Relaxed structures from a DFT study of the reaction O-H* + O-AlMe2* → (O)2AlMe* + CH4 (later ligand exchange; following O-H* + AlMe3 → O-AlMe2* + CH4; the grafted Al is bonded to two O and one OH of the surface) on hydroxylated monoclinic HfO2(001), with 7.6 bridging OH per nm²

They can include metastable forms, forms that only their symmetry keeps from distorting, and reference structures, such as a clean host or a free molecule. Many lattices were held, and may come from another functional. Learned potentials proposed many of the starting structures, and made any amorphous part.

A slab (1 Al, 2 C, 21 H, 32 Hf and 72 O atoms), relaxed in r2SCAN+rVV10 with the first 36 atoms held:
128
Lattice="10.179 0 0 0 10.3684 0 0 0 27.5" pbc="T T F"
H 3.292 1.962 6
H 8.381 1.962 6.001
H 3.289 7.146 6
H 8.379 7.145 6
O 3.831 1.323 6.473
O 8.92 1.324 6.473
O 3.829 6.508 6.472
O 8.919 6.507 6.472
H 0.565 0.193 6.641
H 5.654 0.192 6.641
H 0.564 5.377 6.64
H 5.653 5.374 6.643
O 4.339 3.886 6.775
O 9.429 3.885 6.775
O 4.34 9.07 6.774
O 9.429 9.07 6.774
O 1.188 0.791 7.1
O 6.277 0.791 7.099
O 1.187 5.975 7.099
O 6.276 5.973 7.1
Hf 2.993 4.966 7.691
Hf 8.083 4.966 7.691
Hf 2.994 10.15 7.691
Hf 8.083 10.151 7.691
Hf 5.069 2.406 7.925
Hf 10.159 2.406 7.925
Hf 5.069 7.59 7.924
Hf 10.158 7.59 7.924
O 1.733 3.438 8.218
O 6.823 3.437 8.218
O 1.733 8.621 8.218
O 6.823 8.621 8.218
O 3.591 1.225 9.029
O 8.681 1.225 9.029
O 3.592 6.409 9.028
O 8.681 6.409 9.028
O 4.035 3.888 9.307
O 9.12 3.887 9.311
O 4.033 9.072 9.305
O 9.125 9.072 9.301
O 0.813 1.648 9.829
O 5.901 1.647 9.828
O 0.809 6.831 9.833
O 5.905 6.828 9.828
Hf 2.465 2.773 10.197
Hf 7.551 2.774 10.199
Hf 2.462 7.956 10.193
Hf 7.555 7.958 10.194
Hf 4.692 0.22 10.65
Hf 9.789 0.216 10.646
Hf 4.7 5.403 10.651
Hf 9.785 5.399 10.655
O 1.299 4.265 10.935
O 6.388 4.262 10.948
O 6.385 9.449 10.93
O 1.301 9.452 10.932
O 3.124 1.329 11.596
O 8.217 1.327 11.595
O 3.129 6.512 11.593
O 8.213 6.512 11.606
O 8.71 9.018 11.845
O 3.623 3.839 11.866
O 8.704 3.836 11.88
O 3.617 9.024 11.862
O 0.351 0.895 12.527
O 5.451 0.916 12.515
O 0.355 6.077 12.525
O 5.454 6.097 12.522
Hf 2.054 4.945 12.806
Hf 7.144 4.951 12.82
Hf 2.051 10.132 12.807
Hf 7.153 10.155 12.785
Hf 4.285 2.403 13.27
Hf 9.373 2.389 13.284
Hf 4.269 7.579 13.258
Hf 9.372 7.58 13.259
O 0.862 3.496 13.603
O 5.951 3.515 13.627
O 0.862 8.674 13.595
O 5.933 8.717 13.6
O 2.705 1.281 14.162
O 7.779 1.285 14.176
O 2.705 6.462 14.155
O 7.783 6.468 14.202
O 3.168 3.947 14.421
O 3.16 9.13 14.425
O 8.263 9.147 14.371
O 8.272 3.964 14.453
O 5.006 6.938 15.233
O 10.078 6.936 15.238
O 4.993 1.76 15.255
O 10.071 1.76 15.256
Hf 1.663 2.756 15.518
Hf 6.767 2.758 15.542
Hf 1.665 7.952 15.531
Hf 6.748 8.013 15.45
Hf 3.724 0.223 15.78
Hf 8.805 0.18 15.804
Hf 3.745 5.402 15.771
Hf 8.842 5.405 15.803
O 0.469 4.406 16.285
O 5.556 4.383 16.336
O 0.489 9.611 16.274
O 5.536 9.59 16.301
O 2.379 1.303 16.71
O 7.498 1.328 16.734
O 2.404 6.485 16.691
H 1.1 10.22 16.741
H 1.094 5 16.755
O 7.465 6.531 16.783
H 6.168 10.155 16.79
H 6.149 4.923 16.89
O 7.987 8.988 16.886
O 2.888 3.858 16.966
O 7.987 3.895 17.013
O 2.897 9.039 16.977
H 3.389 3.221 17.482
H 8.482 3.242 17.516
H 3.408 8.404 17.487
H 0.25 6.437 18.115
Al 8.044 7.679 18.121
C 9.842 7.143 18.716
H 0.311 8.024 18.809
H 5.647 8.105 18.997
C 6.623 7.89 19.452
H 9.783 6.693 19.714
H 6.495 6.99 20.066
H 6.823 8.712 20.149

A slab (1 Al, 2 C, 21 H, 32 Hf and 72 O atoms), relaxed in r2SCAN+rVV10 with the first 36 atoms held:
128
Lattice="10.179 0 0 0 10.3684 0 0 0 27.5" pbc="T T F"
H 3.292 1.962 6
H 8.381 1.962 6.001
H 3.289 7.146 6
H 8.379 7.145 6
O 3.831 1.323 6.473
O 8.92 1.324 6.473
O 3.829 6.508 6.472
O 8.919 6.507 6.472
H 0.565 0.193 6.641
H 5.654 0.192 6.641
H 0.564 5.377 6.64
H 5.653 5.374 6.643
O 4.339 3.886 6.775
O 9.429 3.885 6.775
O 4.34 9.07 6.774
O 9.429 9.07 6.774
O 1.188 0.791 7.1
O 6.277 0.791 7.099
O 1.187 5.975 7.099
O 6.276 5.973 7.1
Hf 2.993 4.966 7.691
Hf 8.083 4.966 7.691
Hf 2.994 10.15 7.691
Hf 8.083 10.15 7.691
Hf 5.069 2.406 7.925
Hf 10.158 2.406 7.924
Hf 5.069 7.59 7.924
Hf 10.158 7.59 7.924
O 1.733 3.438 8.218
O 6.823 3.437 8.218
O 1.733 8.621 8.218
O 6.823 8.621 8.218
O 3.591 1.225 9.029
O 8.681 1.225 9.029
O 3.592 6.409 9.028
O 8.681 6.409 9.028
O 4.034 3.886 9.304
O 9.122 3.887 9.303
O 4.031 9.069 9.31
O 9.126 9.073 9.31
O 0.811 1.647 9.838
O 5.903 1.641 9.822
O 0.811 6.834 9.829
O 5.904 6.828 9.824
Hf 2.466 2.772 10.197
Hf 7.551 2.77 10.19
Hf 2.457 7.963 10.202
Hf 7.555 7.954 10.195
Hf 4.696 0.217 10.648
Hf 4.693 5.404 10.647
Hf 9.786 5.401 10.646
Hf 9.797 0.212 10.663
O 1.298 4.263 10.931
O 6.38 4.256 10.935
O 6.39 9.446 10.933
O 1.305 9.45 10.958
O 3.127 1.325 11.601
O 8.221 1.33 11.601
O 3.123 6.517 11.596
O 8.22 6.511 11.588
O 3.616 3.837 11.859
O 8.702 3.843 11.855
O 3.621 9.034 11.884
O 8.712 9.019 11.873
O 5.464 0.91 12.5
O 0.36 6.08 12.519
O 5.444 6.095 12.51
O 0.35 0.887 12.556
Hf 2.054 4.942 12.803
Hf 7.135 4.957 12.797
Hf 7.138 10.126 12.8
Hf 2.074 10.141 12.854
Hf 9.352 2.405 13.249
Hf 4.272 2.375 13.259
Hf 4.268 7.586 13.266
Hf 9.389 7.575 13.267
O 0.846 3.497 13.595
O 5.933 3.519 13.624
O 0.884 8.676 13.622
O 5.96 8.673 13.591
O 7.814 6.453 14.147
O 2.713 1.297 14.18
O 7.774 1.276 14.181
O 2.696 6.461 14.163
O 3.163 3.936 14.414
O 8.238 3.945 14.41
O 8.27 9.12 14.433
O 3.198 9.147 14.492
O 5.021 1.716 15.185
O 5.01 6.876 15.196
O 10.012 1.794 15.253
O 10.097 6.933 15.257
Hf 1.65 2.728 15.499
Hf 6.733 2.772 15.489
Hf 6.717 7.942 15.502
Hf 1.692 7.959 15.544
Hf 8.86 0.198 15.732
Hf 3.741 5.381 15.749
Hf 8.821 5.408 15.77
Hf 3.796 0.232 15.958
O 0.449 4.397 16.326
O 5.582 4.4 16.294
O 5.553 9.425 16.318
O 0.456 9.603 16.27
H 1.103 10.305 16.598
O 2.166 1.185 16.652
H 1.098 5.06 16.654
O 2.406 6.449 16.711
O 7.489 6.503 16.709
O 7.405 1.198 16.766
H 6.197 5.012 16.751
O 2.94 3.759 16.877
O 7.993 3.796 16.939
O 2.861 9.004 17.049
O 7.954 9.106 17.008
H 8.545 3.208 17.46
H 3.379 8.343 17.518
H 4.226 2.065 17.618
H 8.387 8.492 17.61
Al 6.337 10.351 17.666
H 2.813 3.672 17.825
C 4.729 1.233 18.12
H 5.48 1.758 18.734
H 4.022 0.812 18.843
H 6.721 8.566 19.497
C 6.7 9.665 19.48
H 7.686 9.985 19.844
H 5.972 9.98 20.233

A slab (1 Al, 2 C, 21 H, 32 Hf and 72 O atoms), relaxed in r2SCAN+rVV10 with the first 36 atoms held:
128
Lattice="10.179 0 0 0 10.3684 0 0 0 27.5" pbc="T T F"
H 3.292 1.962 6
H 8.381 1.962 6.001
H 3.289 7.146 6
H 8.379 7.145 6
O 3.831 1.323 6.473
O 8.92 1.324 6.473
O 3.829 6.508 6.472
O 8.919 6.507 6.472
H 0.565 0.193 6.641
H 5.654 0.192 6.641
H 0.564 5.377 6.64
H 5.653 5.374 6.643
O 4.339 3.886 6.775
O 9.429 3.885 6.775
O 4.34 9.07 6.774
O 9.429 9.07 6.774
O 1.188 0.791 7.1
O 6.277 0.791 7.099
O 1.187 5.975 7.099
O 6.276 5.973 7.1
Hf 2.993 4.966 7.691
Hf 8.083 4.966 7.691
Hf 2.994 10.15 7.691
Hf 8.083 10.15 7.691
Hf 5.069 2.406 7.925
Hf 10.158 2.406 7.924
Hf 5.069 7.59 7.924
Hf 10.158 7.59 7.924
O 1.733 3.438 8.218
O 6.823 3.437 8.218
O 1.733 8.621 8.218
O 6.823 8.621 8.218
O 3.591 1.225 9.029
O 8.681 1.225 9.029
O 3.592 6.409 9.028
O 8.681 6.409 9.028
O 4.035 3.887 9.306
O 9.121 3.886 9.307
O 4.034 9.072 9.307
O 9.123 9.074 9.306
O 0.809 1.65 9.837
O 5.903 1.641 9.828
O 0.811 6.833 9.832
O 5.904 6.827 9.825
Hf 2.466 2.771 10.195
Hf 7.55 2.772 10.198
Hf 2.464 7.958 10.198
Hf 7.553 7.957 10.193
Hf 9.79 5.397 10.647
Hf 4.692 0.218 10.653
Hf 9.785 0.217 10.655
Hf 4.697 5.403 10.65
O 1.304 4.263 10.93
O 6.385 4.259 10.944
O 6.379 9.44 10.946
O 1.3 9.456 10.933
O 3.125 1.327 11.597
O 8.212 1.33 11.603
O 3.129 6.51 11.593
O 8.218 6.508 11.588
O 3.624 3.834 11.864
O 8.708 3.838 11.869
O 3.62 9.026 11.867
O 8.702 9.019 11.855
O 0.34 0.888 12.547
O 5.453 0.915 12.52
O 0.355 6.068 12.522
O 5.456 6.1 12.516
Hf 2.055 4.943 12.804
Hf 7.149 4.963 12.809
Hf 2.05 10.129 12.814
Hf 7.142 10.14 12.803
Hf 4.271 2.393 13.269
Hf 9.367 2.407 13.277
Hf 4.286 7.584 13.271
Hf 9.372 7.57 13.25
O 0.863 3.489 13.602
O 5.941 3.517 13.628
O 0.868 8.664 13.588
O 5.939 8.728 13.643
O 2.707 1.275 14.162
O 7.783 1.278 14.193
O 2.702 6.459 14.153
O 7.797 6.477 14.156
O 3.164 3.941 14.419
O 8.252 3.97 14.429
O 3.161 9.121 14.427
O 8.29 9.118 14.402
O 4.988 6.936 15.226
O 10.075 6.946 15.247
O 4.999 1.756 15.268
O 10.049 1.794 15.28
Hf 1.667 2.761 15.531
Hf 6.741 2.807 15.504
Hf 1.674 7.928 15.517
Hf 6.736 7.997 15.551
Hf 8.865 0.161 15.735
Hf 3.738 0.185 15.795
Hf 3.745 5.396 15.766
Hf 8.806 5.44 15.8
O 0.496 9.615 16.228
O 0.465 4.397 16.303
O 5.574 4.416 16.312
O 5.461 9.551 16.401
O 2.372 1.285 16.705
H 6.195 5.082 16.699
O 2.412 6.476 16.699
O 7.377 6.465 16.674
H 1.107 10.229 16.697
O 7.435 1.291 16.765
H 1.074 4.993 16.785
O 2.912 3.842 16.969
O 8 3.836 16.965
O 2.837 9.028 16.994
O 7.896 9.169 16.958
H 8.58 3.21 17.407
H 3.398 8.389 17.443
H 3.419 3.198 17.47
Al 6.624 10.259 17.559
H 9.492 7.42 18.069
H 9.527 5.722 18.654
H 0.85 6.694 18.651
C 9.947 6.725 18.778
H 5.056 0.824 19.337
C 5.964 0.207 19.354
H 9.701 7.061 19.786
H 5.695 9.65 19.873
H 6.688 0.736 19.981

A slab (1 Al, 1 C, 17 H, 32 Hf and 72 O atoms), relaxed in r2SCAN+rVV10 with the first 36 atoms held:
123
Lattice="10.179 0 0 0 10.3684 0 0 0 27.5" pbc="T T F"
H 3.292 1.962 6
H 8.381 1.962 6.001
H 3.289 7.146 6
H 8.379 7.145 6
O 3.831 1.323 6.473
O 8.92 1.323 6.473
O 3.829 6.508 6.472
O 8.919 6.507 6.472
H 0.565 0.193 6.641
H 5.654 0.192 6.641
H 0.564 5.377 6.64
H 5.653 5.374 6.643
O 4.339 3.886 6.775
O 9.429 3.885 6.775
O 4.34 9.069 6.774
O 9.429 9.069 6.774
O 1.188 0.791 7.1
O 6.277 0.791 7.099
O 1.187 5.975 7.099
O 6.276 5.973 7.1
Hf 2.993 4.966 7.691
Hf 8.083 4.966 7.691
Hf 2.994 10.15 7.691
Hf 8.083 10.15 7.691
Hf 5.069 2.405 7.925
Hf 10.159 2.406 7.924
Hf 5.069 7.59 7.924
Hf 10.158 7.59 7.924
O 1.733 3.438 8.218
O 6.823 3.437 8.218
O 1.733 8.621 8.218
O 6.823 8.621 8.218
O 3.591 1.225 9.029
O 8.681 1.225 9.029
O 3.591 6.409 9.028
O 8.681 6.409 9.028
O 4.034 3.887 9.306
O 9.121 3.886 9.306
O 4.033 9.072 9.307
O 9.122 9.074 9.306
O 5.904 1.64 9.827
O 0.809 1.65 9.837
O 0.811 6.834 9.832
O 5.904 6.826 9.824
Hf 2.466 2.771 10.196
Hf 7.55 2.772 10.197
Hf 2.463 7.958 10.199
Hf 7.553 7.957 10.193
Hf 4.696 5.405 10.65
Hf 9.79 5.397 10.647
Hf 4.692 0.218 10.653
Hf 9.785 0.218 10.655
O 1.303 4.263 10.932
O 6.383 4.258 10.943
O 6.378 9.439 10.948
O 1.302 9.457 10.933
O 3.125 1.327 11.597
O 8.212 1.33 11.602
O 3.128 6.51 11.593
O 8.219 6.508 11.587
O 3.623 3.835 11.866
O 8.708 3.838 11.866
O 3.622 9.025 11.87
O 8.701 9.019 11.855
O 0.341 0.889 12.548
O 5.453 0.917 12.521
O 0.355 6.068 12.522
O 5.457 6.104 12.514
Hf 2.056 4.945 12.805
Hf 7.146 4.962 12.804
Hf 2.052 10.13 12.814
Hf 7.142 10.14 12.803
Hf 9.372 7.571 13.249
Hf 4.269 2.394 13.27
Hf 9.368 2.407 13.276
Hf 4.291 7.585 13.275
O 0.862 3.493 13.605
O 5.936 3.52 13.628
O 0.869 8.664 13.584
O 5.941 8.728 13.649
O 2.704 1.278 14.164
O 7.783 1.278 14.194
O 2.707 6.461 14.155
O 7.794 6.475 14.153
O 3.164 3.944 14.423
O 8.246 3.964 14.418
O 3.162 9.124 14.427
O 8.293 9.117 14.403
O 4.993 6.935 15.238
O 10.078 6.945 15.243
O 4.999 1.754 15.266
O 10.047 1.8 15.283
Hf 1.667 2.762 15.534
Hf 6.741 2.803 15.501
Hf 1.672 7.93 15.515
Hf 6.747 7.995 15.559
Hf 8.865 0.162 15.737
Hf 3.74 0.184 15.797
Hf 3.741 5.4 15.772
Hf 8.81 5.431 15.781
O 0.499 9.621 16.221
O 0.464 4.407 16.313
O 5.571 4.412 16.316
O 5.463 9.552 16.404
O 2.372 1.284 16.704
H 6.193 5.058 16.727
O 2.388 6.468 16.699
O 7.419 6.474 16.685
H 1.11 10.236 16.689
O 7.43 1.291 16.768
H 1.086 5.016 16.765
O 2.913 3.842 16.971
O 8.001 3.835 16.952
O 2.838 9.025 16.99
O 7.898 9.174 16.955
H 8.573 3.216 17.414
H 3.423 3.199 17.469
H 3.391 8.391 17.457
Al 6.626 10.256 17.564
C 5.984 0.153 19.373
H 5.052 0.732 19.393
H 5.769 9.571 19.872
H 6.701 0.693 20

A slab (1 Al, 1 C, 17 H, 32 Hf and 72 O atoms), relaxed in r2SCAN+rVV10 with the first 36 atoms held:
123
Lattice="10.179 0 0 0 10.3684 0 0 0 27.5" pbc="T T F"
H 3.292 1.962 6
H 8.381 1.962 6.001
H 3.289 7.146 6
H 8.379 7.145 6
O 3.831 1.323 6.473
O 8.92 1.323 6.473
O 3.829 6.508 6.472
O 8.919 6.507 6.472
H 0.565 0.193 6.641
H 5.654 0.192 6.641
H 0.564 5.377 6.64
H 5.653 5.374 6.643
O 4.339 3.886 6.775
O 9.429 3.885 6.775
O 4.34 9.069 6.774
O 9.429 9.069 6.774
O 1.188 0.791 7.1
O 6.277 0.791 7.099
O 1.187 5.975 7.099
O 6.276 5.973 7.1
Hf 2.993 4.966 7.691
Hf 8.083 4.966 7.691
Hf 2.994 10.15 7.691
Hf 8.083 10.15 7.691
Hf 5.069 2.405 7.925
Hf 10.159 2.406 7.924
Hf 5.069 7.59 7.924
Hf 10.158 7.59 7.924
O 1.733 3.438 8.218
O 6.823 3.437 8.218
O 1.733 8.621 8.218
O 6.823 8.621 8.218
O 3.591 1.225 9.029
O 8.681 1.225 9.029
O 3.591 6.409 9.028
O 8.681 6.409 9.028
O 4.033 3.887 9.306
O 9.121 3.881 9.305
O 4.027 9.066 9.329
O 9.126 9.072 9.314
O 0.815 1.643 9.826
O 5.908 1.634 9.816
O 0.817 6.829 9.818
O 5.91 6.826 9.812
Hf 2.463 2.773 10.191
Hf 7.551 2.769 10.195
Hf 2.45 7.964 10.211
Hf 7.547 7.964 10.193
Hf 4.691 5.418 10.644
Hf 9.791 5.397 10.639
Hf 4.699 0.223 10.658
Hf 9.803 0.216 10.658
O 1.293 4.249 10.939
O 6.374 4.256 10.935
O 6.378 9.436 10.955
O 1.322 9.465 10.956
O 3.134 1.342 11.601
O 8.236 1.331 11.597
O 3.13 6.534 11.597
O 8.222 6.517 11.584
O 8.703 3.846 11.868
O 3.617 3.865 11.862
O 8.7 9.033 11.878
O 3.624 9.058 11.956
O 0.381 0.909 12.534
O 5.486 0.945 12.482
O 0.373 6.092 12.48
O 5.461 6.13 12.49
Hf 2.051 4.942 12.817
Hf 7.127 4.947 12.799
Hf 7.147 10.146 12.823
Hf 2.071 10.149 12.876
Hf 4.277 2.41 13.23
Hf 9.345 7.541 13.225
Hf 9.377 2.396 13.26
Hf 4.279 7.575 13.297
O 0.846 3.528 13.64
O 5.947 3.527 13.624
O 0.855 8.676 13.559
O 5.935 8.732 13.648
O 7.784 6.432 14.146
O 2.747 1.304 14.175
O 7.832 1.265 14.177
O 2.709 6.436 14.156
O 8.252 3.919 14.434
O 3.177 3.94 14.455
O 8.289 9.087 14.47
O 3.148 9.131 14.665
O 5.086 1.695 15.097
O 10.11 6.797 15.122
O 10.105 1.737 15.238
O 5.061 6.839 15.175
Hf 1.69 2.75 15.541
Hf 6.794 2.736 15.486
Hf 1.529 7.977 15.482
Hf 6.717 7.964 15.529
Hf 9.032 0.105 15.783
Hf 8.805 5.39 15.776
Hf 3.701 5.472 15.798
Hf 3.896 0.34 15.892
O 5.512 4.318 16.291
O 0.449 9.409 16.317
O 0.413 4.335 16.38
O 5.527 9.405 16.399
O 7.493 1.178 16.735
O 2.41 1.313 16.713
O 7.568 6.563 16.723
O 2.543 6.783 16.724
H 6.091 4.797 16.908
O 7.933 3.81 16.978
O 2.837 3.95 17.026
H 0.987 4.769 17.031
O 7.921 9.131 17.099
H 8.484 3.211 17.49
H 3.427 3.324 17.464
H 8.337 8.454 17.645
O 4.902 1.025 17.703
Al 6.459 10.361 17.686
H 4.421 1.215 18.51
C 6.737 10.018 19.599
H 6.371 9.021 19.88
H 7.798 10.035 19.874
H 6.23 0.359 20.263

A slab (1 Al, 1 C, 17 H, 32 Hf and 72 O atoms), relaxed in r2SCAN+rVV10 with the first 36 atoms held:
123
Lattice="10.179 0 0 0 10.3684 0 0 0 27.5" pbc="T T F"
H 3.292 1.962 6
H 8.381 1.962 6.001
H 3.289 7.146 6
H 8.379 7.145 6
O 3.831 1.323 6.473
O 8.92 1.324 6.473
O 3.829 6.508 6.472
O 8.919 6.507 6.472
H 0.565 0.193 6.641
H 5.654 0.192 6.641
H 0.564 5.377 6.64
H 5.653 5.374 6.643
O 4.339 3.886 6.775
O 9.429 3.885 6.775
O 4.34 9.07 6.774
O 9.429 9.07 6.774
O 1.188 0.791 7.1
O 6.277 0.791 7.099
O 1.187 5.975 7.099
O 6.276 5.973 7.1
Hf 2.993 4.966 7.691
Hf 8.083 4.966 7.691
Hf 2.994 10.15 7.691
Hf 8.083 10.15 7.691
Hf 5.069 2.406 7.925
Hf 10.158 2.406 7.924
Hf 5.069 7.59 7.924
Hf 10.158 7.59 7.924
O 1.733 3.438 8.218
O 6.823 3.437 8.218
O 1.733 8.621 8.218
O 6.823 8.621 8.218
O 3.591 1.225 9.029
O 8.681 1.225 9.029
O 3.592 6.409 9.028
O 8.681 6.409 9.028
O 4.035 3.888 9.306
O 9.122 3.886 9.306
O 4.034 9.072 9.307
O 9.123 9.074 9.305
O 5.904 1.641 9.828
O 0.808 1.651 9.838
O 0.81 6.835 9.833
O 5.904 6.827 9.825
Hf 2.466 2.771 10.195
Hf 7.551 2.772 10.197
Hf 2.464 7.958 10.199
Hf 7.553 7.956 10.193
Hf 4.696 5.404 10.65
Hf 9.79 5.396 10.647
Hf 4.693 0.218 10.654
Hf 9.786 0.217 10.655
O 1.304 4.263 10.931
O 6.383 4.258 10.942
O 6.378 9.438 10.948
O 1.303 9.457 10.932
O 3.125 1.327 11.597
O 8.212 1.329 11.603
O 3.128 6.51 11.594
O 8.219 6.508 11.587
O 3.624 3.834 11.865
O 8.708 3.837 11.864
O 3.622 9.024 11.869
O 8.702 9.019 11.854
O 0.34 0.885 12.549
O 5.453 0.914 12.521
O 0.354 6.064 12.524
O 5.456 6.101 12.516
Hf 2.056 4.944 12.805
Hf 7.146 4.961 12.804
Hf 2.052 10.129 12.814
Hf 7.142 10.138 12.803
Hf 9.372 7.571 13.249
Hf 4.269 2.392 13.27
Hf 9.368 2.407 13.275
Hf 4.29 7.585 13.275
O 0.863 3.49 13.603
O 5.937 3.517 13.627
O 0.871 8.66 13.582
O 5.941 8.728 13.65
O 2.705 1.277 14.164
O 7.784 1.276 14.194
O 2.708 6.46 14.155
O 7.794 6.474 14.153
O 3.164 3.943 14.422
O 8.247 3.963 14.416
O 3.163 9.123 14.427
O 8.293 9.117 14.4
O 4.991 6.936 15.239
O 10.076 6.947 15.244
O 4.999 1.754 15.267
O 10.047 1.802 15.284
Hf 1.667 2.762 15.534
Hf 6.741 2.802 15.501
Hf 1.673 7.928 15.514
Hf 6.747 7.994 15.558
Hf 8.866 0.161 15.735
Hf 3.741 0.182 15.797
Hf 3.742 5.398 15.772
Hf 8.81 5.43 15.78
O 0.503 9.623 16.215
O 0.468 4.411 16.309
O 5.576 4.415 16.312
O 5.464 9.551 16.41
O 2.372 1.282 16.704
H 6.199 5.067 16.714
O 2.387 6.464 16.699
O 7.417 6.471 16.684
H 1.115 10.243 16.676
O 7.432 1.289 16.769
H 1.092 5.027 16.75
O 8.004 3.832 16.95
O 2.917 3.839 16.97
O 2.839 9.021 16.989
O 7.902 9.17 16.952
H 8.572 3.214 17.417
H 3.427 3.192 17.466
H 3.392 8.388 17.456
Al 6.634 10.252 17.566
C 6.018 0.136 19.386
H 5.112 0.754 19.429
H 5.765 9.552 19.864
H 6.764 0.629 20.018

A slab (1 Al, 1 C, 17 H, 32 Hf and 72 O atoms), relaxed in r2SCAN+rVV10 with the first 36 atoms held:
123
Lattice="10.179 0 0 0 10.3684 0 0 0 27.5" pbc="T T F"
H 3.292 1.962 6
H 8.381 1.962 6.001
H 3.289 7.146 6
H 8.379 7.145 6
O 3.831 1.323 6.473
O 8.92 1.324 6.473
O 3.829 6.508 6.472
O 8.919 6.507 6.472
H 0.565 0.193 6.641
H 5.654 0.192 6.641
H 0.564 5.377 6.64
H 5.653 5.374 6.643
O 4.339 3.886 6.775
O 9.429 3.885 6.775
O 4.34 9.07 6.774
O 9.429 9.07 6.774
O 1.188 0.791 7.1
O 6.277 0.791 7.099
O 1.187 5.975 7.099
O 6.276 5.973 7.1
Hf 2.993 4.966 7.691
Hf 8.083 4.966 7.691
Hf 2.994 10.15 7.691
Hf 8.083 10.15 7.691
Hf 5.069 2.406 7.925
Hf 10.158 2.406 7.924
Hf 5.069 7.59 7.924
Hf 10.158 7.59 7.924
O 1.733 3.438 8.218
O 6.823 3.437 8.218
O 1.733 8.621 8.218
O 6.823 8.621 8.218
O 3.591 1.225 9.029
O 8.681 1.225 9.029
O 3.592 6.409 9.028
O 8.681 6.409 9.028
O 4.035 3.887 9.306
O 9.122 3.886 9.306
O 4.034 9.072 9.307
O 9.123 9.074 9.306
O 5.903 1.641 9.828
O 0.808 1.651 9.837
O 0.81 6.834 9.832
O 5.904 6.827 9.825
Hf 2.466 2.771 10.195
Hf 7.551 2.772 10.197
Hf 2.464 7.958 10.199
Hf 7.553 7.957 10.193
Hf 4.696 5.404 10.65
Hf 9.79 5.396 10.647
Hf 4.693 0.218 10.654
Hf 9.786 0.218 10.655
O 1.304 4.263 10.932
O 6.383 4.258 10.943
O 6.379 9.439 10.948
O 1.303 9.457 10.932
O 3.125 1.327 11.597
O 8.212 1.329 11.603
O 3.128 6.51 11.594
O 8.219 6.507 11.587
O 3.624 3.835 11.866
O 8.708 3.837 11.865
O 3.623 9.025 11.869
O 8.702 9.019 11.854
O 0.34 0.886 12.549
O 5.453 0.916 12.521
O 0.354 6.065 12.523
O 5.456 6.102 12.515
Hf 2.056 4.945 12.805
Hf 7.146 4.961 12.804
Hf 2.053 10.129 12.814
Hf 7.142 10.139 12.803
Hf 9.372 7.571 13.248
Hf 4.269 2.393 13.27
Hf 9.368 2.407 13.276
Hf 4.291 7.585 13.276
O 0.863 3.492 13.604
O 5.937 3.518 13.628
O 0.871 8.661 13.582
O 5.942 8.727 13.649
O 2.704 1.278 14.164
O 7.783 1.277 14.193
O 2.707 6.461 14.156
O 7.795 6.475 14.153
O 3.164 3.944 14.423
O 8.247 3.964 14.417
O 3.163 9.124 14.427
O 8.294 9.118 14.402
O 4.992 6.936 15.238
O 10.077 6.947 15.244
O 4.999 1.754 15.267
O 10.047 1.801 15.283
Hf 1.667 2.762 15.534
Hf 6.741 2.804 15.502
Hf 1.673 7.929 15.514
Hf 6.747 7.995 15.558
Hf 8.865 0.162 15.735
Hf 3.74 0.183 15.798
Hf 3.742 5.4 15.772
Hf 8.81 5.431 15.78
O 0.501 9.622 16.216
O 0.466 4.409 16.31
O 5.574 4.415 16.314
O 5.463 9.552 16.406
O 2.372 1.284 16.705
H 6.196 5.066 16.719
O 2.389 6.468 16.7
O 7.417 6.472 16.685
H 1.112 10.239 16.682
O 7.431 1.292 16.767
H 1.089 5.022 16.757
O 2.915 3.841 16.97
O 8.003 3.834 16.951
O 2.837 9.024 16.99
O 7.899 9.173 16.954
H 8.574 3.214 17.413
H 3.422 3.197 17.471
H 3.388 8.389 17.456
Al 6.628 10.257 17.564
C 5.992 0.17 19.373
H 5.087 0.791 19.391
H 5.729 9.598 19.869
H 6.73 0.675 20.005
